First-principles data

When the gas-phase electron-impact dissociative ionization Fe(CO)3(NH3) + e⁻ → NH3⁺ + Fe(CO)3 + 2e⁻ is calculated with CCSD(T)//ωB97X-D3(BJ) (remark: not checked against measurements; some of this molecule's thresholds have a large triples correction; spin-contaminated), the 0 K thermochemical limit for the reaction is 11.55 eV.
When polar orthorhombic (Pca21) Hf0.5Zr0.5O2 with La on 3.12% of the cation sites and H on 1.56% of the anion sites (stress-free, one quasi-random Zr16Hf15LaO63H cell, uniform polarization reversal through the tetragonal structure) is calculated with r2SCAN+rVV10, the mean distance moved by the anions relative to the cations is 0.563 Å and the average effective charge carried by an anion during switching is -1.92 e.
We ran r2SCAN on r2SCAN+rVV10 geometries on one CH4 molecule in amorphous GeS2 (at one cell's lowest site, centred 3.77 Å from the nearest atom of the undisturbed glass, closest contact H to S 3.24 Å) (remark: not checked against measurements; a learned potential made the glass) and found that its incorporation energy E_inc (free-gas reference, negative means bound) is -0.11 eV.
When the etch step (*Ge)SiH3 → *GeH + SiH2(g) (SiH2 leaving) on Ge(111) surface with each topmost Ge atom bonded to one H atom (1.25 nm² supercell) is calculated with HSE06-D3(BJ)//r2SCAN+rVV10 with a CCSD(T) cluster correction (remark: r2SCAN+rVV10 missed its lab check on barriers; a lower path may exist; no saddle was found), the energy barrier is 2.96 eV.
When C bound to the Ti vacancy in TiAlN2 [I41/amd, tetragonal] (C with 1 N nearest neighbours, one Al atom moved onto the Ti sublattice, host N displaced from ideal lattice positions) is calculated with DFT-r2SCAN, the partial charge on carbon from Bader analysis is -1.07 e and the QTAIM atomic basin volume of C is 9.4 Å3.
When the gas-phase protonolysis TS for In(CH3)3 + HBr → In(CH3)2Br + CH4 (S = 0 pathway) is calculated with ωB97X-D3(BJ), the magnitude of ν_imag is 631 cm-1 and the Σq_Hirshfeld (atoms of reactant 1) is 0.05 e.
When a pair made of a substitutional zinc impurity and interstitial cobalt in diamond cubic elemental silicon [Fd-3m, cubic] (charge 0, spin 1/2, about Cs symmetry, nucleus: Si with 4 Si at 2.36 to 2.39 Å and 1 Co at 2.81 Å, 2.81 Å from the atom with the most spin, mean of 2 alike) is calculated with DFT-HSE06 (remark: the ground state is unsure; may be spin-contaminated), the Voronoi atomic spin population ρ is -0.008 electrons, the l = 0 projected spin population in the atom's PAW sphere is 0.002 electrons, the net p-electron spin within the atom's projector augmented-wave sphere is -0.006 electrons and the d-orbital spin population in the atom's PAW sphere is 0.002 electrons.
When the reactant complex of the gas-phase reaction Hf(CH3O)(MeCp)2(CH3) + HOSiH2OSiH2OH → Hf(OSiH2OSiH2OH)(MeCp)2(CH3) + CH3OH (singlet; path: proton relay through the neighboring OH; second reactant: a molecular model of a pair of neighbouring silanols; surface modeled: silica) is calculated with ωB97X-D3(BJ), the Hf-O bond length (bond that breaks during the reaction) is 2.02 Å, the hafnium-oxygen bond order from Mayer analysis for the bond that the reaction breaks is 0.70, the H-O distance (shorter bond that the reaction breaks) is 0.97 Å, the H-O Mayer bond order (shorter bond that the reaction breaks) is 0.85, the H-O distance (longer bond that the reaction breaks) is 0.98 Å and the H-O Mayer bond order (longer bond that the reaction breaks) is 0.86.
When the reaction 2 Ni(Me-amd)2(g) + 11/2 [AlH(CH3)2]2(g) → Ni2Al3(s) + 2 Al(Me-amd)(CH3)2(g) + 6 Al(CH3)3(g) + 2 CH3NC(CH3)NCH2(g) + 13/2 H2(g) (Me-amd: N,N'-dimethylacetamidinate) is calculated with ωB97M-V with measured sublimation enthalpies and rev-vdW-DF2's formation energy of the solid (remark: this method missed its lab check), the reaction enthalpy at 298 K is -2.65 eV.
We ran RPBE on a missing O atom near the interface of SiO2 with 4H-SiC(11-20) (1.2 Å into the amorphous SiO2 from interface 1, total charge 0, reaction: Si-Si + H2 → Si-H + H-Si) (remark: one path at one site in one model; not checked against measurements) and found that its EIS − E(site⁰) − E(H2, gas) is 0.21 eV, its apparent activation energy relative to the separated neutral site and gas-phase H2 is 1.73 eV and its EFS − E(site⁰) − E(H2, gas) is -0.37 eV.
When the etch step (*N)2(*NH)Si(NH2) + HF(g) + HF(g) → (*N)(*NH)SiF(NH2) + *NH + HF(g) (HF breaking the Si-N back bond (to *N), with a second HF as the proton's relay) on NH2/NH-terminated β-Si3N4(0001) (6.0 and 6.0 nm⁻², respectively) (surface unit cell of 1.50 nm²) is calculated with HSE06-D3(BJ)//r2SCAN+rVV10 (remark: not checked against measurements), the E_rxn, isolated reactants to isolated products is 0.71 eV, the ΔE (separated reactants → separated products, best site) is -0.21 eV and the ΔE from separated reactants to adsorbed products, prior to desorption is 0.44 eV.
When the splitting of the silicon model compound Si(OH)3-Si(SiH3)3 at the Si-Si bond by HF in water (3 extra explicit H2O, [etchant] = 1 M, associative pathway) is calculated with ωB97M-V/SMD//B3LYP-D4 (remark: this method missed its lab check), the G(reactant complex) − G(separated reactants) at 25 °C is 17.2 kJ mol⁻¹, the Gibbs energy of activation Δ‡G for TS1 measured from the isolated reactants (formation of the Si-F bond, 25 °C) is 51.5 kJ mol⁻¹, the free-energy difference at 25 °C (first intermediate, an adduct, minus separated reactants) is 48.1 kJ mol⁻¹, the ΔG(TS2, Si–Si cleavage) vs. separated reactants at 25 °C is 51.9 kJ mol⁻¹, the G_rel of intermediate 2 after bond scission and attachment of a new group to the center (25 °C, reference: separated reactants) is 29.5 kJ mol⁻¹ and the G(product complex) − G(separated reactants) at 25 °C is -99.9 kJ mol⁻¹.